DFT results

compound; symmetry; theory; result; experiment
wurtzite ZnO; P63mc; r²SCAN; calculated minimum direct band gap 1.24 eV; band gap = 3.37 eV (wurtzite, bulk)
ordered Mg0.75Zn0.25O; Pm-3m, no. 221; r²SCAN; formation enthalpy -2.62 eV atom⁻¹; -